Simulation summary

Q: What does r²SCAN give for CaCuF₄ (I4/mcm)?
A: The G is 38.5 GPa, the modulus of elasticity is 101 GPa, the ν is 0.31, the calculated density is 3.99 g/cc, the B is 86.9 GPa and the universal anisotropy index A^U is 0.16.

Task: estimate the r²SCAN result for TaNbPd (P4/nmm).
Answer: G 64.0 GPa, modulus of elasticity 173 GPa, ν 0.36, calculated density 12.4 g/cc, B 201 GPa and universal anisotropy index A^U 0.17